Calculated properties

a 5-atom Ta cluster on bare CoSi2(111), ending in a Si-Co-Si trilayer, lowest form found, unreacted with the surface | RPBE (remark: the same calculation in r2SCAN+rVV10 missed its lab check; a larger cell may hold a lower, longer shape; rests on an intact structure that is metastable against reacting with the surface) | energy to split into adsorbed clusters of 3 and 2 atoms: 0.18 eV